DFT results

CrB-type molybdenum monoboride(001) surface, 4.6 Å film
functional: PBE
vacuum work function: 4.26 eV

copper dialuminide (CuAl2) in Cmmm, #65, (010)-oriented surface, 17.4 Å film
functional: PW91
vacuum work function: 4.46 eV

tetragonal hafnium dioxide(100) surface, 5.4 Å film
functional: WC
ionization potential (IP): 4.64 eV

CoAl3 in Pm-3m, #221, Pb on the Al site (Pb_{Al}), 1 in 24
functional: r²SCAN+rVV10
near-Fermi-level density of states (DOS, window half-width ≈ 0.4 eV): 0.402 states/eV per atom